{"compound": "gaseous TaF2(NH2)", "system": "name: amidodifluorotantalum", "method": "G0W0@ωB97X-D3(BJ)//ωB97X-D3(BJ)", "remark": "not checked against measurements", "IE of occupied level 1, numbered from the top with degenerate levels merged [eV]": 6.9, "IE of occupied level 2, numbered from the top with degenerate levels merged [eV]": 11.3, "IE of occupied level 3, numbered from the top with degenerate levels merged [eV]": 14.6, "IE of occupied level 4, numbered from the top with degenerate levels merged [eV]": 15.4, "IE of occupied level 5, numbered from the top with degenerate levels merged [eV]": 15.7, "IE of occupied level 6, numbered from the top with degenerate levels merged [eV]": 16.0}
{"compound": "gaseous Mo(NtBu)2H", "system": "name: bis(tert-butylimido)hydridomolybdenum", "method": "G0W0@ωB97X-D3(BJ)//ωB97X-D3(BJ)", "remark": "not checked against measurements", "IE of occupied level 1, numbered from the top with degenerate levels merged [eV]": 7.2, "IE of occupied level 2, numbered from the top with degenerate levels merged [eV]": 8.9, "IE of occupied level 3, numbered from the top with degenerate levels merged [eV]": 9.0, "IE of occupied level 4, numbered from the top with degenerate levels merged [eV]": 9.3, "IE of occupied level 5, numbered from the top with degenerate levels merged [eV]": 9.9, "IE of occupied level 6, numbered from the top with degenerate levels merged [eV]": 10.1}